First-principles data

Formula; Space group; Theory; Result
Nb2Fe2SnTe; I-42d; r2SCAN+rVV10; energy of formation -0.17 eV per atom
monoclinic LaTh2FeSb6; No. 5; r2SCAN; "largest atomic moment 2.66 μB; magnetisation 0.00 T; size of the spin polarisation at Fermi level 0.0 %; lead of parallel spins over the best other order -70 meV per magnetic atom"